We ran r²SCAN on Ba5Re3O15(NO3) [P6_3cm] and found that its electron density-of-states effective mass is 14 m₀, its conduction band effective density of states Nc at 300 K is 1.3e+21 cm^-3, its energy separation to the next conduction band is 0.00 eV, its hole effective mass mh* is 15 m₀, its hole DOS effective mass is 12 m₀ and its Nv at 300 K is 1e+21 cm^-3.

We ran r2SCAN+rVV10 on KMnVTe3 [P2_1/m] and found that its atomic volume is 29.6 A^3/atom.

We ran r²SCAN on Ti12NiGa3 [Pmmm] and found that its Ti 3d PDOS at EF (states/eV/Ti atom) is 0.81, its Ni 3d PDOS at EF (states/eV/Ni atom) is 0.26, its Ga 4s PDOS at EF (states/eV/Ga atom) is 0.018 and its Ga 4p PDOS at EF (states/eV/Ga atom) is 0.15.

We ran r²SCAN on Cu4Sb [I4/m] and found that its CIELAB lightness L* is 85, its CIE 1976 a* coordinate is -1, its b* is 5 and its C*ab is 6.

When Ca3Au7Sn3 [P63/m] is calculated with r²SCAN, the avg. Bader charge (Ca) is 1.44 e, the avg. Bader charge (Au) is -0.77 e and the avg. Bader charge (Sn) is 0.34 e.

When Li4CaBi2 [R-3m] is calculated with r2SCAN + spin-orbit coupling, the Eg (r2SCAN+SOC) is 0.36 eV.

When VAtO5 [Cc] is calculated with r2SCAN+rVV10, the electron density-of-states effective mass is 2.9 m₀, the conduction band effective density of states Nc at 300 K is 1.3e+20 cm^-3, the energy separation to the next conduction band is 1.17 eV, the hole effective mass mh* is 3.0 m₀, the hole DOS effective mass is 8.3 m₀ and the Nv at 300 K is 6e+20 cm^-3.

We ran r2SCAN+rVV10 on Rb2TcBr4F2 [C2/m] and found that its formation energy is -1.80 eV atom⁻¹.